{"compound": "gas-phase ligand exchange between SiHCl3 and AlH3 to form SiH2Cl2 and AlH2Cl", "method": "ωB97X-D3(BJ)", "r(Si–H) for the bond formed in the first product [Å]": 1.47, "Mayer bond order of the new Si-H bond in the first product": 0.94, "Hirshfeld atomic charge of silicon in product 1 [e]": 0.35, "length of the newly formed Al–Cl bond in the second product [Å]": 2.10, "Mayer bond order between the newly bonded Al and Cl atoms in the second product": 1.18, "q(Al) (Hirshfeld, second product) [e]": 0.52}
{"compound": "near-interface Ge_Ga in an a-SiO2/a-InGaZnO4 stack", "system": "2.5 Å deep in a-InGaZnO4, measured from interface 1", "method": "TASK", "remark": "one site in one model; shallow levels aren't counted", "Fermi-level-independent charge state in the band gap of amorphous InGaZnO4 [e]": 1}